Calculations on Cu at the Σ = 19 (331)[1-10] symmetric tilt boundary in face-centered cubic Al (interstitial, 1.15 solute atoms per nm²) with PBEsol + Landauer transport (remark: the same calculation in r2SCAN missed its lab check on pure metals' clean boundaries; may not be converged) yield a specific resistance added to the clean boundary's of 0.020 fΩ m², a specific resistance of 0.358 fΩ m², a mean electron reflection probability of 34.3 % and a Landauer conductance per area of 0.9570 ×10¹⁵ S/m².

With PBEsol + Landauer transport, we obtain for the bcc W Σ3 (112)[1-10] coherent twin boundary with Mo at the boundary (substituting for W, 1.36 solute atoms per nm²) (remark: the same calculation in r2SCAN missed its lab check on pure metals' clean boundaries; may not be converged) a specific resistance added to the clean boundary's of -0.001 fΩ m², a specific resistance of 0.962 fΩ m², a mean electron reflection probability of 47.0 % and a Landauer conductance per area of 0.4885 ×10¹⁵ S/m².

With r²SCAN + Landauer transport, we obtain for Mg at the Σ11 (113)[1-10] symmetric tilt grain boundary in bcc Mo (substituting for Mo, 3.04 solute atoms per nm²) (remark: this method missed its lab check on pure metals' clean boundaries; may not be converged) a specific resistance added to the clean boundary's of 0.207 fΩ m², a specific resistance of 1.07 fΩ m², a mean electron reflection probability of 56.5 % and a Landauer conductance per area of 0.5307 ×10¹⁵ S/m².

Calculations on Ti substituting for Co at the Σ5 (310)[001] symmetric tilt grain boundary in fluorite CoSi2 (1.12 solute atoms per nm²) with LAK + Landauer transport (remark: the same calculation in r2SCAN missed its lab check on pure metals' clean boundaries; a lower structure may exist; a lower, rearranged form isn't counted; may not be converged) yield a specific resistance added to the clean boundary's of 0.18 fΩ m², a specific resistance of 2.65 fΩ m², a mean electron reflection probability of 67.6 % and a Landauer conductance per area of 0.2552 ×10¹⁵ S/m².

With PBEsol + Landauer transport, we obtain for Ta solute at the fcc Ir Σ3 (111)[1-10] STGB (coherent twin) (substituting for Ir, 5.21 solute atoms per nm²) (remark: the same calculation in r2SCAN missed its lab check on pure metals' clean boundaries; may not be converged) a specific resistance added to the clean boundary's of 0.289 fΩ m², a specific resistance of 0.386 fΩ m², a mean electron reflection probability of 42.5 % and a Landauer conductance per area of 1.102 ×10¹⁵ S/m².

Calculations on Mn on the Ni site at the (111) twin boundary in MnP-type NiSi (2.63 solute atoms per nm²) with LDA + Landauer transport (remark: the same calculation in r2SCAN missed its lab check on pure metals' clean boundaries; what a magnetic solute adds depends strongly on the functional; may not be converged) yield a specific resistance added to the clean boundary's of 0.29 fΩ m², a specific resistance of 1.73 fΩ m², a mean electron reflection probability of 51.9 % and a Landauer conductance per area of 0.2995 ×10¹⁵ S/m².

With r²SCAN + Landauer transport, we obtain for Cu on the Al site at the (112)[1-10] symmetric tilt grain boundary of θ-CuAl<sub>2</sub> (1.21 solute atoms per nm²) (remark: this method missed its lab check on pure metals' clean boundaries; may include another fault beside the boundary; a lower structure may exist; may not be converged) a specific resistance added to the clean boundary's of -0.018 fΩ m², a specific resistance of 0.570 fΩ m², a mean electron reflection probability of 36.2 % and a Landauer conductance per area of 0.6343 ×10¹⁵ S/m².

With r²SCAN + Landauer transport, we obtain for cobalt at the symmetric [1-10] tilt boundary Σ3 (112) of fcc copper (substituting for Cu, 3.19 solute atoms per nm²) (remark: this method missed its lab check on pure metals' clean boundaries; the solute hardly binds there; the solute's site lies off the boundary plane; the functionals differ widely on the added resistance; what a magnetic solute adds depends strongly on the functional; may not be converged) a specific resistance added to the clean boundary's of 0.061 fΩ m², a specific resistance of 0.166 fΩ m², a mean electron reflection probability of 15.7 % and a Landauer conductance per area of 0.9502 ×10¹⁵ S/m².

With r²SCAN + Landauer transport, we obtain for tungsten at the symmetric [1-10] tilt boundary Σ3 (112) of fcc rhodium (substituting for Rh, 5.65 solute atoms per nm²) (remark: this method missed its lab check on pure metals' clean boundaries; the solute hardly binds there; the solute's site lies off the boundary plane; may not be converged) a specific resistance added to the clean boundary's of 0.214 fΩ m², a specific resistance of 0.582 fΩ m², a mean electron reflection probability of 57.4 % and a Landauer conductance per area of 0.9867 ×10¹⁵ S/m².

With LAK + Landauer transport, we obtain for the C11b MoSi<sub>2</sub> (112)[1-10] symmetric tilt GB with Ru on Mo sites (4.89 solute atoms per nm²) (remark: the same calculation in r2SCAN missed its lab check on pure metals' clean boundaries; the functionals differ widely on the added resistance; may not be converged; sensitive to the cell, as the crystal has few channels) a specific resistance added to the clean boundary's of 23.0 fΩ m², a specific resistance of 39.4 fΩ m², a mean electron reflection probability of 82.1 % and a Landauer conductance per area of 0.02085 ×10¹⁵ S/m².

Calculations on substitutional Cu on the Ni site at the Σ7(321)[-111] symmetric tilt grain boundary in CsCl-type NiAl (3.26 solute atoms per nm²) with LAK + Landauer transport (remark: the same calculation in r2SCAN missed its lab check on pure metals' clean boundaries; may not be converged) yield a specific resistance added to the clean boundary's of -0.001 fΩ m², a specific resistance of 0.789 fΩ m², a mean electron reflection probability of 45.2 % and a Landauer conductance per area of 0.5720 ×10¹⁵ S/m².

With r²SCAN + Landauer transport, we obtain for W substituting for Sc at the Σ5 (310)[001] symmetric tilt grain boundary in L12 Al3Sc (1.89 solute atoms per nm²) (remark: this method missed its lab check on pure metals' clean boundaries; may not be converged) a specific resistance added to the clean boundary's of 0.22 fΩ m², a specific resistance of 2.01 fΩ m², a mean electron reflection probability of 53.8 % and a Landauer conductance per area of 0.2674 ×10¹⁵ S/m².

With PBEsol + Landauer transport, we obtain for Ag segregated to the (21-31) twin boundary in hexagonal close-packed Ru (substituting for Ru, 3.21 solute atoms per nm²) (remark: the same calculation in r2SCAN missed its lab check on pure metals' clean boundaries; may not be converged) a specific resistance added to the clean boundary's of 0.071 fΩ m², a specific resistance of 0.838 fΩ m², a mean electron reflection probability of 55.8 % and a Landauer conductance per area of 0.6662 ×10¹⁵ S/m².

With PBEsol + Landauer transport, we obtain for substitutional Co on the Ru site at the Σ7(321)[-111] symmetric tilt grain boundary in CsCl-type RuAl (1.0 solute atoms per nm²) (remark: the same calculation in r2SCAN missed its lab check on pure metals' clean boundaries; what a magnetic solute adds depends strongly on the functional; the functionals differ on the solute's moment; may not be converged; its magnetic state is unsure) a specific resistance added to the clean boundary's of -0.11 fΩ m², a specific resistance of 0.959 fΩ m², a mean electron reflection probability of 56.7 % and a Landauer conductance per area of 0.5914 ×10¹⁵ S/m².

With LAK + Landauer transport, we obtain for the C54 TiSi<sub>2</sub> (101) twin boundary with P substituting for Si (1.24 solute atoms per nm², with a the shortest axis and c the longest) (remark: the same calculation in r2SCAN missed its lab check on pure metals' clean boundaries; the solute hardly binds there; the solute's site lies off the boundary plane; may not be converged) a specific resistance added to the clean boundary's of 0.107 fΩ m², a specific resistance of 1.07 fΩ m², a mean electron reflection probability of 41.0 % and a Landauer conductance per area of 0.3821 ×10¹⁵ S/m².